Calculated properties

Crystal & Case & Method & Remark & Result \\
\hline
isolated slab with 8 metal-atom layers built from bulk ferroelectric Pca21 ZrO2 in the (101) orientation & polar axis along c, 3 O per surface replaced by 2 F each, per 37 Å² cell & r2SCAN+rVV10 & not checked against measurements; it may have no barrier to the lower form; only metastable & interlayer relaxation between cation layers 1 and 2 relative to the bulk (numbered from the positive polar surface) -2.2 %; interlayer relaxation between cation layers 2 and 3 relative to the bulk (numbered from the positive polar surface) 8.0 %; interlayer relaxation between cation layers 3 and 4 relative to the bulk (numbered from the positive polar surface) -2.5 %; interlayer relaxation between cation layers 4 and 5 relative to the bulk (numbered from the positive polar surface) 0.4 %; interlayer relaxation between cation layers 5 and 6 relative to the bulk (numbered from the positive polar surface) 2.6 %; interlayer relaxation between cation layers 6 and 7 relative to the bulk (numbered from the positive polar surface) 2.6 % \\
homogeneous gas reaction SiH2Cl2 + H → SiHCl2 + H2 (abstraction by H) & - & ωB97M-V//ωB97X-D3(BJ) & - & molar reaction enthalpy ΔrH at T = 298 K -45.3 kJ mol⁻¹; free enthalpy of reaction ΔrG at 100 °C and 1 bar -54.9 kJ mol⁻¹; free enthalpy of reaction ΔrG at 200 °C and 1 bar -57.5 kJ mol⁻¹; free enthalpy of reaction ΔrG at 300 °C and 1 bar -60.1 kJ mol⁻¹; free enthalpy of reaction ΔrG at 400 °C and 1 bar -62.7 kJ mol⁻¹ \\
zincblende AlN with 66.7% Ga cation substitution & zero stress, one Ga32Al16N48 special quasirandom structure (SQS) & HSE06 on r2SCAN+rVV10 geometries & not checked against measurements & E_VBM − E_VBM(wurtzite), aligned at the anions -0.01 eV; lowest unoccupied level relative to that of the wurtzite phase, aligned at the anions -0.20 eV \\
OH-terminated amorphous InGaZnO4 (6.9 OH nm⁻²) & surface O atom (bonded to Zn and Ga, and to Ga of the adsorbate; 0.6 Å below the adsorbate-free surface's top heavy atom) beside the adsorbed product of the step O-GaMe2* + H2O → O-GaMe(OH)* + CH4 (earlier: GaMe3 binds at O-H and loses Me as CH4), adsorption density 0.86 nm⁻² & r2SCAN+rVV10 & one small patch, and a learned potential made the glass; the surface is metastable, as it has a lower form; the product may have lower forms & bond length d(O-Zn) 1.88 Å; bond length d(O-Ga) 1.96 Å; interatomic distance of the O-Ga bond (substrate to adsorbate) 1.84 Å \\
monoclinic P21/c HfO2 with 3.12% cation-site Ba doping and 1.56% of O sites vacant for charge compensation & epitaxially strained to the (001) plane of the polar phase at -2% biaxial strain, in its own lowest-energy orientation, single Hf31BaO63 SQS & r2SCAN+rVV10 & - & average Bader charge per Ba atom 1.52 e; average Bader charge per Hf atom 2.71 e; average Bader charge per O atom -1.36 e \\
cubic diamond (C) & boron interstitial defect (B_i), at the chemical-potential limit giving the lowest formation energy, Δμ(B) = -0.19 eV (elemental reference) & r2SCAN with HSE06 band edges & a lower state may be missing; not checked against measurements & ΔEf(q = +1) with the Fermi energy at the VBM 9.65 eV \\
wurtzite Al0.67Sc0.33N(0001) film sandwiched between C-terminated TiC(111) electrodes under short-circuit conditions & 8 cation planes thick, ordered alloy with zigzag chains of the rarer cation, rock-salt TiC strained to fit the film, single domain, planes counted from the interface that the polarization points away from & r2SCAN+rVV10 & not checked against measurements; the electrode is strained by up to 7.1%; an electrode reconstructed; an interface reacted & avg. cation Bader charge, cation plane no. 1 2.20 e; avg. cation Bader charge, cation plane no. 2 2.24 e; avg. cation Bader charge, cation plane no. 3 2.23 e; avg. cation Bader charge, cation plane no. 4 2.23 e; avg. cation Bader charge, cation plane no. 5 2.23 e; avg. cation Bader charge, cation plane no. 6 2.23 e \\
bare Mo(110) & reaction HfCp2Cl2 → Hf(C5H5)2Cl* + Cl* (HfCp2Cl2 = dichlorobis(cyclopentadienyl)hafnium), 1.12 nm² cell, gas at 10 Pa & transition-state theory on rev-vdW-DF2//r2SCAN+rVV10 & this method missed its lab check on sticking probabilities; an upper limit; no saddle was found; with estimated vibrations & log10 of the reactive sticking probability at 250 °C 0.0 \\